InGaZnO4 (amorphous, quench rate = 270 K/ps), O atom (neighbours Ga at 1.87 Å (which has 4 O), Zn at 1.95 Å (4 O), Zn at 2.01 Å (5 O), Zn at 2.43 Å (5 O)), no defects, quench #6, broadening = 1 eV, energy calibrated to expt. ZnO peak | LAK with a full core hole on r2SCAN geometries (remark: not checked against measurements; a learned potential made the glass) | O K-edge XAS peak cross-section (1st of 2 peaks) 1.24 Mb | O K-edge XAS intensity at the top of peak 2 of 2 (as a cross section) 0.42 Mb